amine-functionalized monoclinic HfO2(001) (3.8 bridging NH2 per nm², 3.8 bridging OH per nm²), band of the Mo-Cl stretch of Cl bonded to Mo (mixed with the skeletal bend at Hf bonded to N and six O; one mode per cell) at the reacting site after the step N-H* + MoO2Cl2 → N-MoO2Cl* + HCl, 1.1 nm² surface cell by PBEsol (remark: such values missed their lab check in r2SCAN+rVV10; the product may have lower forms; less sure, as it couples to atoms that were held) => harmonic frequency 324 cm⁻¹
Q³ α-cristobalite SiO2(101) surface (4.9 SiOH nm⁻²), band of the rock of CH3 bonded to C (mixed with the rock of CH2 bonded to C and N; the 2nd highest in wavenumber of 3 such; one mode per cell) at the reacting site after the step O-H* + SiMe3(NEt2) → O-SiMe2(NEt2)* + CH4, 1.6 nm² surface cell by rev-vdW-DF2 (remark: such values missed their lab check in r2SCAN+rVV10; the product may have lower forms) => harmonic frequency 1111 cm⁻¹
clean Ir(111) surface, band of the Zn-C stretch of CH2 bonded to C and Zn (one mode per cell) at the reacting site before the step ZnEt* → Zn* + Et* (earlier: ZnEt2 dissociates at its bond to Et), 1.0 nm² surface cell by r²SCAN+rVV10 (remark: such values missed their lab check in r2SCAN+rVV10; noisy force constants) => harmonic frequency 524 cm⁻¹, harmonic frequency of the deuterated isotopologue (D replacing H) 480 cm⁻¹
bare buckled-dimer Si(100)-p(2×2) surface, band of the Si-Cl stretch of Cl bonded to Si (2 modes per cell) at the reacting site after the step HfCl3* → HfCl2* + Cl* (earlier: HfCl4 dissociates at its bond to Cl), 1.2 nm² surface cell by PBEsol (remark: the product may have lower forms) => harmonic vibrational frequency (intensity-weighted average) 510 cm⁻¹
(0001) face of beta-Si3N4 carrying 6.0 NH2 sites and 6.0 NH sites per nm², band of the symmetric N-H stretch of weakly hydrogen-bonded NH2 bonded to Si (one mode per cell) at the reacting site after the step Ru(chd)(CO)3 → Ru(chd)(CO)2* + CO (chd = 1,3-cyclohexadiene), 1.5 nm² surface cell by rev-vdW-DF2 (remark: such values missed their lab check in r2SCAN+rVV10; the product may have lower forms) => harmonic frequency 3416 cm⁻¹
wurtzite GaN in P63mc, Ge on Ga's site next to P on N's site, charge +1, Cs symmetry, local vibrational mode: the 2nd highest of 3, in a phonon gap by PBEsol at r²SCAN's lattice (remark: its lab check passed, but had no case like this) => harmonic vibrational frequency 457 cm⁻¹
hydroxylated α-Al2O3(0001), with 15.3 bridging OH per nm², band of the Mo-F stretch of F bonded to Mo (the lower in wavenumber of 2 such; one mode per cell) at the reacting site after the step O-H* + MoF6 → O-MoF5* + HF, 1.4 nm² cell by rev-vdW-DF2 (remark: such values missed their lab check in r2SCAN+rVV10; the product may have lower forms; less sure, as it couples to atoms that were held) => harmonic frequency 556 cm⁻¹
3C-silicon carbide in F-43m, interstitial H complexed with antisite C on the Si sublattice, 3C polytype, charge +1, C3v symmetry, local vibrational mode: the highest of 4, mainly a stretch of C-H by RPBE at r²SCAN's lattice => harmonic vibrational frequency (90-site supercell, single k-point) 2950 cm⁻¹
bare buckled-dimer Ge(100)-p(2×2) surface, band of the umbrella of CH3 bonded to Si (3 modes per cell) at the reacting site after the step SiMe3(NMe2) → SiMe3* + NMe2*, 1.3 nm² surface cell by rev-vdW-DF2 (remark: the product may have lower forms) => harmonic vibrational frequency (intensity-weighted average) 1221 cm⁻¹
bare Mo(110), band of the antisymmetric N-H stretch of NH2 bonded to Mo and N (one mode per cell) at the reacting site after the step N2H4 → NHNH2* + H* (N2H4 dissociates at a bond to H), 1.1 nm² cell by rev-vdW-DF2 (remark: such values missed their lab check in r2SCAN+rVV10; the product may have lower forms) => harmonic frequency 3324 cm⁻¹
a-InGaZnO4 terminated by OH at an areal density of 6.9 nm⁻², band of the symmetric Si-C stretch of CH3 bonded to Si (one mode per cell) at the reacting site before the step O-H* + O-SiMe2(NMe2)* → (O)2SiMe2* + HNMe2 (earlier: SiMe2(NMe2)2 binds at O-H and loses NMe2 as HNMe2), 1.2 nm² surface cell by r²SCAN+rVV10 (remark: such values missed their lab check in r2SCAN+rVV10; one small patch, and a learned potential made the glass) => harmonic frequency 692 cm⁻¹, harmonic frequency of the deuterated isotopologue (D replacing H) 602 cm⁻¹
AlN(10-10) with all Al on-top sites singly occupied by OH and all N on-top sites by H, loss peak (mostly the O-H stretch of weakly hydrogen-bonded OH bonded to Al) in the infrared difference spectrum (after less before, reacting groups only, field normal to the surface, 20 cm-1 line width) of the step O-H* + SiMe3(NMe2) → O-SiMe3* + HNMe2, 0.9 nm² surface cell by r²SCAN+rVV10 (remark: the product may have lower forms) => harmonic frequency 3751 cm⁻¹